Calculated properties

nitronium nitrate (dinitrogen pentoxide), at 1 gigapascals by G0W0+BSE → lowest bright exciton energy 4.668 eV, n_BSE(589 nm) 1.596
LiSeAsS (space group Cm) by SCAN → ΔHf -0.70 eV per atom
YWO₄ (space group I4₁/a) by DFT-r2SCAN → atomic volume 12.5 Å³/atom
CoPd₅Si₃ (space group I-4m2) by HISS → calculated VBM–CBM gap 0.00 eV
Mg₂Cd₂SeTe₃ (space group Amm2) by SOGGA → lowest photon energy hν with α ≥ 10 μm⁻¹ 2.560 eV, spectral reflectance at 589 nm 25.55 %, refractive index n (λ = 589 nm) 3.032, optical extinction coefficient at a wavelength of 589 nm 0.185, refractive index n (λ = 193 nm) 1.546, optical extinction coefficient at a wavelength of 193 nm 2.360
V₂ZrS₄Te₂ (space group P-3m1), keeping the Hf₂ZrS₄Te₂ lattice by N12-SX → maximum site-projected spin moment 1.541 Bohr magnetons
TaNbInC (space group P-3m1) by MACE-MPA-0 (machine-learned potential) → atomic volume 16.1 Å³/atom
BaZnSb₂ (space group P4/nmm) by HSE12s → density of electronic states g(E) within roughly 0.2 eV on either side of the Fermi level 0.098 states/eV per atom
LiCu₂AgZrSe₄ (space group P-42m), +3% shear, axes [001] and [100] by DFT-HSE06 → calculated direct band gap 2.688 eV, energy relative to the unstrained structure 1.050 meV per atom, shear stress τ 0.475 GPa
Sc2Fe2CoAl (space group C2/m), +1% biaxial strain in the (100) plane by SevenNet-l3i5 (machine-learned potential) → energy relative to the unstrained structure 1.364 meV per atom, avg. in-plane stress (+ = tension) 1.484 GPa
Sn3Te4 (space group C2/m) by MACE-MPA-0 (machine-learned potential) (remark: doubtful) → atomic volume 32.9 Å³/atom
PbLaBiZrO₆ (space group R3) by mBJ → lowest photon energy hν with α ≥ 10 μm⁻¹ 4.115 eV, spectral reflectance at 589 nm 14.31 %, refractive index n (λ = 589 nm) 2.217, optical extinction coefficient at a wavelength of 589 nm 0.000, refractive index n (λ = 193 nm) 2.479, optical extinction coefficient at a wavelength of 193 nm 1.517
Cd₃HgSTe₃ (space group R3m), keeping the Pb₃HgSTe₃ lattice by DFT-r2SCAN (remark: doubtful: a control may not isolate what it is meant to, or may not be quite as described) → calculated VBM–CBM gap 0.00 eV
cubic double perovskite strontium aluminum niobate, +1.2% [111] uniaxial strain by DFT-HSE06 (remark: doubtful) → orientationally averaged effective hole mass (harmonic average) 1.120 mₑ
Hg₂Cd₃Te₅ (space group R3m), ε_biax = -1% in the (11-20) plane by DFT-r2SCAN → calculated direct band gap 0.269 eV
AlB₄P₃As₂ (space group R3m) by GFN1-xTB (tight binding) → orientationally averaged effective hole mass (harmonic average) 0.341 mₑ, GH 80.71 GPa, Young's modulus (Voigt–Reuss–Hill average) 199.7 GPa, elastic modulus C11 254.3 GPa, elastic modulus C12 58.18 GPa
W5MoN6 (space group P3m1), +1% biaxial strain in the (0001) plane by DFT-HSE06 → density of electronic states g(E) within roughly 0.4 eV on either side of the Fermi level 0.566 states/eV per atom
NbSn₄S₈Se₂ (space group P3m1), +3% shear, axes [11-20] and [0001] by DFT-HSE06 → calculated VBM–CBM gap 0.00 eV
Si (silicon) (space group C2/m), ε_biax = +2.4% in the (010) plane by DFT-HSE06 → calculated VBM–CBM gap 1.16 eV; vs measured: unstrained Si (Fd-3m): band gap 1.09 eV (300 K, thermal gap)
ZnBe₂S₂Se (space group C222) by DFT-PBEsol (remark: doubtful) → orientationally averaged effective hole mass (harmonic average) 0.459 mₑ
V₇Ge (space group Pm-3) by PET-OMat-S (machine-learned potential) → speed of sound (longitudinal, polycrystalline) 6.499 km s⁻¹, vt (polycrystal) 3.365 km s⁻¹, θD from elastic constants 470.9 K
UAs (uranium arsenide) (space group P6₃/mmc), starting from the NiAs-type structure by DFT-r2SCAN (remark: doubtful: the cell isn't fully relaxed) → total-energy difference E − E_Pm-3m 61.58 meV per atom, νH 0.304, speed of sound (longitudinal, polycrystalline) 2.973 km s⁻¹, vt (polycrystal) 1.576 km s⁻¹, θD from elastic constants 176.5 K
ZnSe (space group R3m) by DFT-PBEsol → θD from elastic constants 272.1 K; vs measured: ZnSe (F-43m): Debye temperature 273 K
RbBrCl₂ (space group R-3m) by DFT-r2SCAN (remark: doubtful) → orientationally averaged effective hole mass (harmonic average) 1.985 mₑ
CdAs₂ (cadmium diarsenide) (space group I4₁22) by DFT-r2SCAN (remark: doubtful) → CBM effective mass 0.22 mₑ; vs measured: electron mass 0.2 m_e
MoRuCoAl (space group Pmmm) by DFT-PBEsol → ΔHf -0.17 eV per atom
Ni₃AgCuGa₃ (space group Pmm2) by DFT-r2SCAN → a 2.735 Å, b-axis length 7.361 Å, c-axis length 5.165 Å, calculated density 8.890 g/cm3, average nearest-neighbor distance 2.456 Å, minimum first-shell distance around Cu 2.523 Å
Cs₃ScF₆ (cesium hexafluoroscandate) (space group Fm-3m) by DFT-r2SCAN → atomic volume 22.4 Å³/atom
Mg₆SnO₈ (space group Fm-3m) by DFT (LDA) → calculated direct band gap 4.053 eV
C14 TiCr₂ by rMS-RPBEl → density of electronic states g(E) within roughly 0.4 eV on either side of the Fermi level 0.738 states/eV per atom
Rh₃GaC (space group Pm-3m) by BLYP → calculated VBM–CBM gap 0.00 eV
Pd₆Pt (space group C2/m) by EAM (force field) → atomic volume 14.6 Å³/atom